First-principles data

bare (111) face of Cu$_2$O, surface Cu atom (bonded to O, and to C of the adsorbate; 0.5 Å below the adsorbate-free surface's top heavy atom) beside intact adsorbed Mo(CO)6, surface coverage 0.81 nm⁻²; r2SCAN ΔSCF on r2SCAN+rVV10 geometries (remark: its lab check passed, but had no case like this; another termination may be more stable; the surface is metastable, as it has a lower form; partly dissociated, with a bond stretched by over 18%; includes a rearrangement of the slab; a bond of the surface opens; less sure, as electrons probably drifted into a level that the hole pulls down; less sure for a transition metal in a compound); Cu 2p3/2 binding energy shift relative to the substrate peak 0.93 eV; Cu 2p3/2 core-level shift from the substrate line (final-state part only) 0.10 eV
α-cristobalite SiO2(101) with 4.9 single silanols per nm², Cu atom (in C5H12CuNO; bonded to O and N, and to 2 O of the surface) of the adsorbed product of the step O-H* + Cu(dmap)2 → O-Cu(dmap)* + Hdmap (dmap = 1-dimethylamino-2-propoxo), coverage 0.61 per nm²; HSE06 ΔSCF on r2SCAN+rVV10 geometries (remark: not checked against measurements; the product may have lower forms; about the mean of a spin-split line; less sure for a transition metal in a compound); core-level Cu 2p3/2 binding-energy shift (relative to Cu bonded to 2 O and 2 C in gaseous Cu(hfac)(vtms)) 0.64 eV